{"formula": "CdBe4Te5", "sg": "I-4m2", "xc": "r2SCAN with spin-orbit coupling", "relative weight of the Rashba component in the r2SCAN conduction-band-edge spin texture [%]": 0.00, "ΔE_valley (VBM, r2SCAN) [meV]": 0.000}